First-principles data

formula	space group	system	functional	remark	result
Ta3MnSe8	Imm2	Bi substituting for Se (site 4 of 4), 1 in 16	rVV10	not the ground state	D(E) averaged from about 0.4 eV below to about 0.4 eV above E_F 0.544 states/eV per atom; spin polarization near the Fermi level -19.01 %; total spin moment per cell 3.436 μ_B; largest local magnetic moment (spin contribution) 2.106 μ_B
AlGa2P2Sb	Cm	(010) slab, film thickness 6.0 Å	hybrid DFT (HSE06)	-	E_vac − E_CBM 4.8 eV
GeNi3Rh4	I4/mmm	(100) slab, film thickness 9.5 Å	DFT (PBEsol)	-	avg. NN distance r_NN 2.497 angstrom; distance between the top and bottom atomic planes of the slab 7.899 angstrom; minimum distance between any two atoms 2.444 angstrom
SrCu3	R-3m	(11-20) surface, 4.2 Å film	TASK	-	D(E) averaged from about 0.2 eV below to about 0.2 eV above E_F 0.394 states/eV per atom